Relaxed structures from a DFT study of the Se vacancy at the perfect screw dislocation in ZnSe (F-43m)

They can include metastable forms and reference structures, such as a clean host or a free molecule. Learned potentials proposed many of the starting structures, and made any amorphous part.

The defect in the dipole's cell (Se287Zn288, charge -1), relaxed in r2SCAN:
575
Lattice="21.2817 -19.6264 2.0022 20.5827 19.6264 -2.0039 0 0 16.0278" pbc="T T T"
Zn 30.056 10.214 -0.971
Se 13.779 9.36 -0.817
Se 27.736 9.405 -0.778
Zn 13.801 6.902 -0.698
Se 25.429 6.159 -0.576
Se 20.754 9.394 -0.563
Zn 16.1 10.162 -0.646
Zn 23.065 10.23 -0.597
Se 16.093 12.613 -0.637
Zn 25.374 13.512 -0.627
Se 18.456 6.099 -0.526
Zn 20.763 6.94 -0.498
Se 23.059 12.685 -0.538
Zn 18.401 13.444 -0.525
Se 18.382 15.895 -0.375
Zn 18.483 3.645 -0.346
Zn 20.68 16.742 -0.345
Se 20.609 19.191 -0.066
Se 20.966 -0.427 0.047
Zn 33.696 0.303 -0.027
Zn 23.251 0.431 0.021
Se 27.837 -0.39 0.115
Zn 16.342 0.354 0.053
Se 14.081 -0.508 0.156
Zn 21.032 -2.875 0.319
Se 5.662 2.92 0.312
Se 25.71 -3.642 0.415
Zn 35.926 3.591 0.445
Zn 14.1 -2.929 0.535
Zn 28.046 -2.858 0.512
Zn 7.932 3.8 0.585
Se 33.62 2.733 0.662
Se 7.964 6.229 0.713
Se 30.394 -6.927 0.797
Zn 11.798 -6.176 0.904
Se 11.796 -3.737 0.931
Zn 31.247 6.936 0.894
Se 32.72 -3.713 1.037
Se 10.291 9.403 0.952
Se 31.23 9.39 1.003
Zn 32.726 -6.152 1.058
Zn 10.31 6.948 1.055
Se 9.465 -6.955 1.155
Se 28.902 6.215 1.21
Zn 12.618 10.19 1.164
Zn 26.566 10.244 1.247
Se 12.679 2.733 1.315
Zn 28.856 3.79 1.312
Se 14.963 6.067 1.342
Se 26.559 12.702 1.344
Zn 7.098 -2.859 1.431
Zn 24.253 6.973 1.431
Se 17.268 9.354 1.375
Se 24.247 9.425 1.392
Zn 19.58 10.189 1.44
Zn 14.921 13.43 1.356
Se 4.769 -3.654 1.547
Zn 35.025 -2.931 1.462
Zn 14.98 3.597 1.525
Se 21.946 6.137 1.51
Zn 17.277 6.897 1.459
Se 19.571 12.644 1.478
Zn 21.88 13.48 1.481
Se 26.593 2.913 1.619
Se 21.852 15.935 1.64
Se 19.676 2.836 1.686
Zn 21.97 3.686 1.681
Se 6.884 -0.381 1.827
Se 35.013 -0.51 1.863
Zn 2.303 0.432 1.926
Zn 37.275 0.351 1.947
Zn 19.792 0.394 2.021
Se 17.515 -0.466 2.077
Se 24.395 -0.396 2.07
Zn 12.789 0.293 2.066
Zn 26.652 0.493 2.057
Se 20.031 -16.791 2.278
Zn 22.321 -15.931 2.265
Se 22.211 -3.683 2.342
Zn 8.989 0.634 2.25
Zn 4.49 3.745 2.329
Se 22.293 -13.483 2.443
Zn 17.562 -2.911 2.358
Zn 24.516 -2.847 2.381
Se 37.131 2.786 2.394
Zn 17.633 -12.729 2.511
Zn 24.593 -12.632 2.504
Zn 19.933 -9.431 2.531
Se 19.927 -6.979 2.506
Zn 22.233 -6.136 2.491
Se 15.271 -3.758 2.53
Se 15.324 -13.573 2.628
Se 17.625 -10.275 2.602
Se 24.59 -10.182 2.558
Se 26.9 -6.895 2.608
Zn 15.28 -6.2 2.632
Se 29.231 -3.63 2.591
Se 9.142 3.009 2.614
Zn 26.901 -9.346 2.683
Zn 32.446 3.635 2.745
Zn 12.974 -9.451 2.806
Zn 29.229 -6.091 2.764
Se 31.715 -0.454 2.789
Se 12.966 -7.005 2.88
Se 32.413 6.091 2.855
Zn 10.646 -2.854 2.963
Zn 31.565 -2.854 3.021
Zn 30.061 10.232 3.043
Se 33.885 -6.987 3.102
Se 11.476 6.098 3.107
Zn 8.301 -6.104 3.197
Se 10.779 -0.454 3.218
Zn 11.524 3.636 3.224
Zn 27.719 7.019 3.236
Se 13.776 9.369 3.206
Se 27.727 9.461 3.246
Se 30.064 3.013 3.299
Zn 13.801 6.908 3.314
Se 8.304 -3.639 3.373
Se 25.418 6.181 3.443
Se 20.762 9.389 3.442
Zn 16.098 10.17 3.363
Zn 23.075 10.223 3.409
Se 16.084 12.623 3.376
Zn 25.382 13.504 3.377
Se 36.187 -3.752 3.484
Se 18.463 6.096 3.48
Zn 20.772 6.934 3.509
Se 23.066 12.679 3.465
Zn 18.394 13.45 3.484
Zn 3.577 -2.856 3.587
Zn 38.484 -2.918 3.64
Se 16.193 2.79 3.581
Zn 25.415 3.738 3.612
Se 18.364 15.902 3.638
Zn 29.894 0.649 3.674
Se 23.134 2.875 3.712
Zn 18.491 3.642 3.663
Zn 20.666 16.743 3.664
Se 38.434 -0.471 3.933
Se 3.455 -0.403 3.901
Zn 33.714 0.296 3.949
Zn 5.713 0.495 3.883
Se 20.576 19.192 3.945
Zn 23.222 0.435 4.038
Zn 40.713 0.39 3.959
Se 20.947 -0.43 4.055
Se 27.806 -0.376 4.125
Zn 16.349 0.354 4.062
Se 23.491 -16.752 4.248
Se 14.086 -0.504 4.164
Zn 18.842 -15.981 4.311
Zn 21.029 -2.878 4.324
Se 5.661 2.92 4.321
Se 18.733 -3.725 4.371
Se 25.697 -3.642 4.422
Zn 35.918 3.593 4.443
Se 18.813 -13.53 4.492
Se 25.765 -13.438 4.509
Zn 21.116 -12.682 4.457
Se 21.107 -10.23 4.531
Se 23.408 -6.932 4.508
Zn 18.754 -6.175 4.507
Zn 14.103 -2.925 4.543
Zn 28.024 -2.851 4.532
Zn 16.456 -9.464 4.62
Zn 23.415 -9.385 4.555
Se 16.45 -7.014 4.625
Zn 25.719 -6.098 4.587
Se 33.615 2.733 4.644
Zn 7.932 3.802 4.593
Zn 14.157 -12.736 4.663
Zn 28.067 -12.598 4.699
Se 28.07 -10.155 4.708
Se 7.965 6.231 4.721
Se 14.141 -10.283 4.782
Se 30.392 -6.93 4.81
Zn 30.403 -9.383 4.922
Zn 11.802 -6.167 4.913
Se 11.798 -3.73 4.94
Zn 31.246 6.942 4.904
Se 10.292 9.408 4.961
Se 31.23 9.395 5.012
Zn 32.722 -6.153 5.081
Se 32.707 -3.714 5.072
Zn 10.311 6.952 5.064
Se 9.468 -6.94 5.165
Se 28.897 6.233 5.224
Zn 12.611 10.219 5.182
Se 12.679 2.734 5.322
Zn 28.844 3.811 5.32
Se 14.967 6.064 5.346
Zn 26.562 10.255 5.284
Zn 7.101 -2.861 5.437
Se 17.273 9.353 5.376
Se 24.247 9.43 5.409
Zn 19.585 10.187 5.442
Se 26.559 12.711 5.362
Zn 14.909 13.44 5.369
Zn 35.008 -2.925 5.481
Zn 14.982 3.594 5.53
Se 21.947 6.136 5.526
Zn 17.28 6.896 5.463
Zn 24.251 6.978 5.459
Se 19.578 12.643 5.477
Zn 21.887 13.478 5.482
Se 4.774 -3.66 5.551
Se 26.585 2.923 5.632
Se 21.859 15.934 5.637
Se 19.679 2.834 5.7
Zn 21.974 3.686 5.709
Se 6.888 -0.383 5.832
Se 34.988 -0.497 5.882
Zn 2.277 0.428 5.935
Zn 19.799 0.393 6.044
Zn 37.258 0.352 5.952
Se 17.52 -0.465 6.089
Se 24.371 -0.397 6.078
Zn 12.79 0.294 6.073
Zn 26.618 0.503 6.071
Se 20.025 -16.794 6.283
Zn 22.316 -15.934 6.271
Se 22.2 -3.686 6.349
Zn 8.991 0.636 6.257
Zn 4.485 3.743 6.336
Zn 17.565 -2.911 6.367
Zn 24.502 -2.847 6.39
Se 37.126 2.789 6.395
Se 22.29 -13.486 6.45
Zn 17.631 -12.73 6.516
Zn 24.591 -12.634 6.511
Zn 19.932 -9.433 6.538
Se 19.924 -6.98 6.513
Zn 22.229 -6.137 6.499
Se 15.273 -3.757 6.538
Se 15.322 -13.571 6.632
Se 17.625 -10.276 6.609
Se 24.588 -10.184 6.566
Se 26.894 -6.896 6.616
Zn 15.282 -6.2 6.64
Se 29.216 -3.625 6.598
Se 9.142 3.01 6.62
Zn 26.899 -9.346 6.691
Zn 32.451 3.628 6.72
Zn 12.975 -9.45 6.813
Zn 29.22 -6.083 6.771
Se 12.967 -7.003 6.887
Se 31.674 -0.459 6.915
Se 32.413 6.087 6.858
Zn 10.648 -2.852 6.972
Se 33.863 -6.949 7.144
Zn 31.552 -2.863 7.059
Se 11.477 6.098 7.114
Zn 30.059 10.223 7.057
Zn 8.303 -6.101 7.21
Se 10.78 -0.452 7.227
Zn 11.525 3.636 7.23
Se 13.784 9.361 7.201
Se 30.072 3.022 7.276
Zn 13.803 6.903 7.316
Zn 27.736 6.985 7.28
Se 27.732 9.436 7.269
Se 8.305 -3.637 7.382
Se 20.759 9.392 7.45
Zn 16.104 10.166 7.364
Zn 23.069 10.229 7.42
Se 16.098 12.619 7.369
Zn 25.378 13.512 7.39
Se 36.158 -3.737 7.512
Se 18.46 6.096 7.487
Se 25.424 6.173 7.464
Zn 20.766 6.938 7.518
Se 23.064 12.684 7.474
Zn 18.406 13.447 7.483
Zn 3.583 -2.858 7.588
Se 16.191 2.788 7.587
Se 18.383 15.9 7.628
Zn 38.463 -2.916 7.656
Zn 29.817 0.677 7.658
Se 23.154 2.873 7.734
Zn 18.486 3.642 7.671
Zn 25.445 3.728 7.657
Zn 20.683 16.742 7.661
Se 3.457 -0.404 7.897
Zn 33.702 0.359 7.927
Zn 5.714 0.496 7.884
Se 20.593 19.191 7.931
Se 38.378 -0.468 7.964
Zn 40.674 0.385 7.977
Se 20.969 -0.426 8.075
Se 27.765 -0.387 8.118
Zn 16.346 0.352 8.069
Zn 23.256 0.433 8.082
Se 14.084 -0.507 8.171
Se 23.484 -16.755 8.255
Zn 18.838 -15.981 8.314
Zn 21.032 -2.874 8.337
Se 5.661 2.92 8.326
Se 18.736 -3.724 8.381
Se 25.678 -3.645 8.426
Zn 35.926 3.603 8.441
Se 18.811 -13.531 8.499
Se 25.763 -13.439 8.516
Zn 21.115 -12.683 8.464
Se 21.106 -10.232 8.538
Se 23.404 -6.936 8.516
Zn 18.755 -6.174 8.516
Zn 16.455 -9.465 8.627
Zn 23.412 -9.387 8.563
Se 16.45 -7.015 8.633
Zn 25.714 -6.098 8.597
Zn 14.103 -2.928 8.55
Zn 28.006 -2.864 8.551
Se 33.621 2.755 8.637
Zn 7.931 3.803 8.599
Zn 14.154 -12.737 8.665
Zn 28.066 -12.595 8.706
Se 28.072 -10.151 8.714
Se 7.964 6.231 8.727
Se 14.14 -10.284 8.788
Se 30.386 -6.917 8.816
Zn 30.405 -9.372 8.929
Zn 11.801 -6.172 8.922
Se 11.798 -3.734 8.948
Zn 31.244 6.916 8.918
Se 10.293 9.409 8.965
Se 31.229 9.372 9.021
Zn 32.687 -6.074 9.123
Zn 10.311 6.953 9.069
Se 9.467 -6.947 9.175
Se 32.625 -3.61 9.171
Zn 12.618 10.202 9.174
Se 12.678 2.732 9.329
Se 28.921 6.143 9.252
Zn 26.559 10.254 9.29
Zn 7.102 -2.859 9.444
Zn 28.943 3.692 9.406
Se 14.965 6.062 9.352
Se 17.272 9.353 9.382
Se 24.242 9.432 9.417
Zn 19.582 10.189 9.45
Se 26.557 12.71 9.37
Zn 14.929 13.432 9.363
Zn 34.957 -2.954 9.519
Zn 14.98 3.592 9.537
Se 21.941 6.138 9.532
Zn 17.277 6.896 9.469
Zn 24.246 6.98 9.467
Se 19.577 12.645 9.484
Zn 21.886 13.482 9.491
Se 4.773 -3.654 9.559
Se 21.86 15.937 9.644
Se 19.675 2.835 9.705
Se 26.634 2.893 9.659
Zn 21.969 3.688 9.712
Se 6.888 -0.381 9.837
Se 34.851 -0.488 9.937
Zn 2.291 0.432 9.931
Zn 37.189 0.349 9.988
Zn 19.794 0.393 10.048
Se 17.517 -0.468 10.095
Se 24.444 -0.387 10.111
Zn 12.788 0.292 10.079
Zn 26.743 0.467 10.175
Se 20.014 -16.797 10.29
Zn 22.309 -15.938 10.278
Zn 8.992 0.635 10.261
Zn 4.487 3.745 10.342
Se 22.207 -3.682 10.359
Zn 17.563 -2.914 10.375
Zn 24.51 -2.837 10.407
Se 37.111 2.789 10.406
Se 22.288 -13.489 10.457
Zn 17.632 -12.728 10.522
Zn 24.589 -12.634 10.518
Zn 19.932 -9.432 10.546
Se 19.926 -6.979 10.521
Zn 22.231 -6.134 10.508
Se 15.271 -3.761 10.546
Se 15.322 -13.567 10.637
Se 17.624 -10.276 10.616
Se 24.589 -10.184 10.572
Se 26.899 -6.893 10.62
Zn 15.279 -6.205 10.647
Se 29.216 -3.608 10.585
Se 9.142 3.01 10.626
Zn 26.9 -9.342 10.697
Zn 32.387 3.573 10.724
Zn 12.971 -9.461 10.821
Zn 29.222 -6.055 10.775
Se 12.965 -7.012 10.895
Se 32.41 6.037 10.867
Zn 10.646 -2.854 10.979
Zn 31.46 -2.373 11.044
Se 33.891 -6.971 11.11
Se 11.476 6.097 11.119
Zn 30.058 10.216 11.059
Zn 8.301 -6.104 11.217
Se 10.778 -0.454 11.234
Se 30.183 2.571 11.224
Zn 11.524 3.636 11.236
Se 13.783 9.359 11.204
Zn 13.802 6.901 11.322
Zn 27.739 6.976 11.259
Se 27.731 9.426 11.267
Se 8.304 -3.639 11.389
Zn 16.103 10.165 11.37
Zn 23.066 10.231 11.427
Se 16.097 12.617 11.376
Zn 25.376 13.512 11.397
Se 36.205 -3.747 11.487
Zn 30.575 -0.117 11.526
Se 18.457 6.097 11.494
Se 25.422 6.168 11.461
Zn 20.762 6.939 11.524
Se 20.755 9.393 11.457
Se 23.061 12.686 11.482
Zn 18.404 13.447 11.49
Zn 3.583 -2.854 11.596
Zn 38.502 -2.914 11.647
Se 16.188 2.787 11.594
Zn 25.439 3.721 11.635
Se 18.387 15.9 11.637
Se 23.147 2.872 11.732
Zn 18.483 3.643 11.676
Zn 20.685 16.746 11.671
Se 38.429 -0.466 11.93
Se 3.459 -0.4 11.901
Zn 5.716 0.497 11.89
Se 20.599 19.196 11.935
Zn 40.714 0.394 11.959
Se 20.962 -0.428 12.075
Se 28.036 -0.362 12.137
Zn 16.344 0.352 12.075
Zn 23.245 0.428 12.064
Zn 34.092 0.446 12.067
Se 14.082 -0.509 12.178
Se 23.486 -16.753 12.26
Zn 18.835 -15.988 12.324
Zn 21.031 -2.877 12.343
Se 5.662 2.92 12.332
Se 18.735 -3.726 12.388
Se 25.69 -3.649 12.437
Se 18.807 -13.536 12.506
Se 25.765 -13.438 12.522
Zn 21.112 -12.686 12.47
Se 21.106 -10.233 12.545
Se 23.408 -6.935 12.522
Zn 18.751 -6.177 12.523
Zn 27.995 -2.801 12.509
Zn 35.941 3.612 12.466
Zn 16.448 -9.472 12.634
Zn 23.413 -9.387 12.568
Se 16.447 -7.021 12.64
Zn 25.721 -6.099 12.6
Zn 14.101 -2.93 12.557
Zn 7.932 3.802 12.606
Zn 14.144 -12.758 12.674
Zn 28.068 -12.593 12.712
Se 28.076 -10.149 12.72
Se 33.621 2.76 12.66
Se 7.964 6.231 12.733
Se 14.134 -10.301 12.796
Se 30.399 -6.91 12.813
Zn 30.408 -9.364 12.933
Zn 11.798 -6.176 12.928
Zn 31.233 6.9 12.903
Se 11.796 -3.737 12.954
Se 32.716 -3.642 12.995
Se 10.292 9.408 12.969
Se 31.225 9.359 13.023
Zn 32.719 -6.085 13.06
Zn 10.31 6.952 13.075
Se 9.466 -6.954 13.181
Zn 28.971 3.589 13.19
Se 28.928 6.072 13.19
Zn 12.616 10.204 13.175
Se 12.677 2.731 13.335
Zn 26.559 10.25 13.287
Se 14.964 6.062 13.36
Se 17.269 9.354 13.391
Se 24.241 9.429 13.42
Se 26.555 12.707 13.374
Zn 14.924 13.418 13.374
Zn 35.015 -2.959 13.491
Zn 7.1 -2.86 13.452
Zn 14.978 3.593 13.544
Se 21.939 6.139 13.536
Zn 17.276 6.897 13.477
Zn 24.245 6.976 13.462
Zn 19.579 10.19 13.458
Se 19.574 12.645 13.493
Zn 21.882 13.483 13.499
Se 4.771 -3.654 13.567
Se 26.639 2.877 13.62
Se 19.673 2.835 13.71
Zn 21.966 3.688 13.709
Se 21.858 15.938 13.655
Se 6.887 -0.381 13.844
Zn 2.296 0.433 13.938
Se 35.098 -0.541 13.979
Zn 19.793 0.394 14.05
Zn 26.721 0.442 14.021
Zn 37.346 0.354 13.999
Se 17.515 -0.467 14.101
Se 24.432 -0.4 14.086
Zn 12.787 0.291 14.086
Se 20.022 -16.792 14.297
Zn 22.315 -15.934 14.284
Zn 8.991 0.635 14.268
Zn 4.489 3.745 14.348
Se 22.209 -3.684 14.367
Zn 17.561 -2.913 14.381
Zn 24.514 -2.846 14.406
Se 37.136 2.789 14.417
Se 22.29 -13.485 14.463
Zn 17.635 -12.727 14.53
Zn 24.591 -12.632 14.524
Se 19.926 -6.979 14.527
Zn 22.233 -6.136 14.512
Se 17.624 -10.275 14.623
Se 24.591 -10.182 14.578
Zn 19.932 -9.432 14.551
Se 26.905 -6.893 14.627
Se 15.27 -3.763 14.552
Se 29.238 -3.617 14.588
Se 9.142 3.009 14.633
Se 15.323 -13.564 14.65
Zn 26.903 -9.343 14.703
Zn 15.276 -6.207 14.653
Se 31.751 -0.443 14.723
Zn 12.966 -9.467 14.825
Zn 29.232 -6.07 14.778
Zn 32.433 3.626 14.807
Se 12.963 -7.017 14.9
Se 32.417 6.082 14.873
Zn 10.644 -2.856 14.985
Zn 31.586 -2.854 15.003
Se 33.883 -6.97 15.099
Se 11.476 6.096 15.126
Zn 8.299 -6.105 15.221
Se 10.777 -0.455 15.24
Zn 11.524 3.635 15.243
Zn 27.751 6.944 15.21
Se 30.069 2.987 15.313
Se 8.302 -3.64 15.396
Se 36.205 -3.766 15.499
Zn 3.581 -2.853 15.605
Se 16.187 2.79 15.602
Zn 25.448 3.713 15.603
Zn 38.497 -2.924 15.658
Zn 29.922 0.621 15.653
Se 23.152 2.872 15.726
Se 3.458 -0.399 15.911
Zn 5.716 0.496 15.899
Se 38.479 -0.478 15.973
Zn 40.747 0.395 15.983
Se 23.489 -16.751 16.266
Zn 18.847 -15.976 16.335
Se 18.736 -3.724 16.394
Se 18.814 -13.527 16.514
Se 25.764 -13.438 16.529
Zn 21.118 -12.68 16.478
Se 23.412 -6.932 16.528
Zn 18.754 -6.174 16.529
Se 21.109 -10.229 16.551
Zn 16.455 -9.464 16.642
Zn 23.416 -9.384 16.575
Se 16.45 -7.015 16.647
Zn 25.724 -6.097 16.606
Zn 14.156 -12.737 16.69
Zn 28.067 -12.597 16.719
Se 28.072 -10.154 16.728
Se 14.14 -10.285 16.804
Zn 30.404 -9.38 16.941
